Simulation summary

Task: estimate the rev-vdW-DF2 result for SnMg4GeSi2N8 in P1.
Answer: calculated band gap 2.82 eV

Task: estimate the DFT-LDA result for the (101) surface plane of Ru2LaP2 in I4/mmm (3.8 Å film).
Answer: work function 4.71 eV

Task: estimate the HSE06@PBE result for the (001) surface plane of NaLaO2 (sodium lanthanum oxide) in I4_1/amd (8.5 Å film).
Answer: calculated band gap 3.30 eV

Q: What does DFT (PBE) give for Nb2C (niobium hemicarbide) in P-3m1?
A: The density of states within about 0.2 eV of the Fermi level is 0.455 states/eV per atom.

Q: What does DFT (PBE) give for the (11-20) surface plane of Cu2La in P6/mmm (8.6 Å film)?
A: The surface energy is 1.31 J/m².

Q: What does DFT (PBEsol) give for a neutral missing Ba atom (VBa) in Mn2BaSb2 in I4/mmm (25-atom cell)?
A: The net spin moment of the cell is 0.000 μB and the largest spin moment on one atom is 3.451 μB.

Q: What does GFN1-xTB (tight binding) give for zinc-blende SiGe in F-43m?
A: The calculated band gap is 0.34 eV.
Experiment gives Si0.5Ge0.5 (alloy, amorphous) an optical gap of 1.45 eV (film, hydrogenated a-Si,Ge:H, about 50 at.% Ge, glow discharge, Tauc plot).

Q: What does PBE+D2 give for Zr2Zn in Fmmm?
A: The density of states within about 0.4 eV of the Fermi level is 0.934 states/eV per atom.